{"compound": "trigonal AlPtTh", "space_group": "P31m", "method": "PBEsol", "density of electronic states g(E) within roughly 0.4 eV on either side of the Fermi level [states/eV per atom]": 0.526}